Simulation summary

crystal  symmetry  case  method  remark  result
AlAg₂BO₄  I-4  Pb_Al defect, 1/4 substitution  DD-RSH-CAM  -  computed occupied-unoccupied gap 1.597 eV; total magnetic moment per cell 1 μB; largest local magnetic moment (spin contribution) 0.163 μB
CuCd2InSe4  Cm  -  r2SCAN+D3(BJ)-ATM  -  computed occupied-unoccupied gap 0.000 eV
Ni₄MgO₈  R-3m  -  PBEsol  doubtful: the moment doesn't fit the electron count, so bands are partly filled on this k-mesh  computed occupied-unoccupied gap 0.000 eV
Al₃CrZn₂O₈  R-3m  V_Al⁰ defect, supercell of 28 atoms  HSE06  -  computed occupied-unoccupied gap 0.000 eV; total magnetic moment per cell 3 μB; largest local magnetic moment (spin contribution) 2.094 μB
CoLaN₃  P-1  -  PBEsol  -  computed occupied-unoccupied gap 0.310 eV
sodalite-type tetracalcium trialuminate  -  As_O defect (3-fold site), 1/26 substitution  PBEsol  -  computed occupied-unoccupied gap 0.857 eV
Sn₂PtFeNb₂  I-42d  Nb_Fe⁰ defect, supercell of 24 atoms  HISS  doubtful: the moment doesn't fit the electron count, so bands are partly filled on this k-mesh  computed occupied-unoccupied gap 0.000 eV; total magnetic moment per cell 2.75 μB; largest local magnetic moment (spin contribution) 2.419 μB
chromium diarsenide (CrAs₂)  Pnn2  V_Cr⁰ defect, supercell of 36 atoms  LDA  doubtful: the moment doesn't fit the electron count, so bands are partly filled on this k-mesh  computed occupied-unoccupied gap 0.000 eV
In6P2As3Sb  P1  S substituting for P (site 1 of 2), 1 in 4  HSE06  -  computed occupied-unoccupied gap 0.000 eV
SnSiO₃  R-3  Snᵢ⁰ defect, supercell of 30 atoms  DD-RSH-CAM  -  computed occupied-unoccupied gap 1.695 eV
calcium tungstate (CaWO₄)  P2/c  Ag_Ca defect, 1/4 substitution  DD-RSH-CAM  -  computed occupied-unoccupied gap 3.188 eV; total magnetic moment per cell 1 μB; largest local magnetic moment (spin contribution) 0.667 μB
ordered PbSe₀.₇₅Te₀.₂₅  C2/m  Se_Pb⁰ defect (site 5 of 5), supercell of 32 atoms  PBEsol  -  computed occupied-unoccupied gap 0.017 eV
SnRhCuSe₄  Imma  Cd_Rh defect, 1/4 substitution  PBEsol  -  computed occupied-unoccupied gap 0.000 eV
VAgBeO₄  I-4  Beᵢ⁰ defect, supercell of 35 atoms  HSE06  -  computed occupied-unoccupied gap 2.375 eV; total magnetic moment per cell 2 μB; largest local magnetic moment (spin contribution) 0.970 μB
ordered Mg₀.₁₂₅Zn₀.₈₇₅O  I-42m  N_O defect (next to 4 Zn), 1/16 substitution  HSE06  -  computed occupied-unoccupied gap 0.000 eV
MgCaP  I4/mmm  V_Mg⁰ defect, supercell of 30 atoms  PBEsol  -  computed occupied-unoccupied gap 0.000 eV